DFT results

| compound | space group | system | functional | remark | result |
|---|---|---|---|---|---|
| AgCuIn4 | - | (100) slab, around 10 angstroms thick, outermost indium swapped out for tin | DFT-r2SCAN | - | density of states N(E) averaged over approximately EF ± 0.2 eV 0.473 states/eV per atom |
| MgAg2La | - | (110) film, about 10 Å thick (on the ordered crystal's own axes), with Pb for the outermost La | DFT-r2SCAN | - | density of states N(E) averaged over approximately EF ± 0.2 eV 0.293 states/eV per atom |
| indium antimonide | - | (100) slab, around 12 angstroms thick, outermost antimony swapped out for arsenic | DFT-PBEsol | - | density of states N(E) averaged over approximately EF ± 0.2 eV 0.447 states/eV per atom |
| niobium disulfide | P63mc | nanosheet, 4L | DFT-PBEsol | - | density of states N(E) averaged over approximately EF ± 0.2 eV 0.566 states/eV per atom |
| NiSi | Pmmn | - | DFT-r2SCAN | - | density of states N(E) averaged over approximately EF ± 0.2 eV 0.251 states/eV per atom; mean Fermi velocity ⟨vF⟩ 6.018 10⁵ m/s |
| LiPd2Sn | Fm-3m | (110) surface, 6.7 Å film | DFT-PBE | doubtful | density of states N(E) averaged over approximately EF ± 0.2 eV 0.483 states/eV per atom |
| pyrite iridium oxide | - | (110) face, 3.4-Å-thick slab | DFT-PBEsol | - | density of states N(E) averaged over approximately EF ± 0.2 eV 0.340 states/eV per atom |
| Au2Ag | P-3m1 | (11-20) surface, 5.8 Å film | DFT-PBEsol | doubtful | density of states N(E) averaged over approximately EF ± 0.2 eV 0.413 states/eV per atom |